W4S5Te3 [Pm] by PBE+D3(BJ) -> mean bond length between the W site and its 6 nearest neighbours 2.530 angstrom
WHfSe2Te2 [P2/m] by r²SCAN -> mean bond length between the W site and its 6 nearest neighbours 2.644 angstrom